Ag [Fm-3m, No. 225], -1% (001) biaxial strain by PET-OMat-S (machine-learned potential) -> energy relative to the unstrained structure 0.752 meV atom⁻¹, mean biaxial stress (tension positive) -0.693 GPa
ScInN2 [P-4m2] by PET-MAD-S 1.6 (machine-learned potential) -> cell volume per atom 15.1 Å³/atom
Ge2PbSi [P-4m2, No. 115] by PBEsol -> ΔEf 0.22 eV/atom
Ca3CdTl2 [P-3m1, No. 164] by optB88-vdW -> longitudinal wave velocity of the polycrystalline aggregate 3.085 km s⁻¹, vt (polycrystal) 1.750 km s⁻¹, Debye temperature from elastic wave velocities 188.8 K
C2WZr [P-6m2, No. 187] by PBEsol -> lattice constant a 3.097 Å, length of lattice vector c 5.392 Å, crystal density 11.09 g cm⁻³, average nearest-neighbor distance 2.207 Å
NbW3 [P4/mmm, No. 123] by PET-MAD-S 1.6 (machine-learned potential) -> ΔEf -0.03 eV/atom
CHf2N [P-3m1, No. 164] by SevenNet-0 (machine-learned potential) -> cell volume per atom 12.1 Å³/atom
NiAg3 [P-6m2] by PBEsol -> crystal density 10.48 g cm⁻³, average nearest-neighbor distance 2.687 Å, lattice constant a 2.775 Å, length of lattice vector c 9.083 Å, average nearest-neighbor distance at the 12-coordinate Ag site 2.798 Å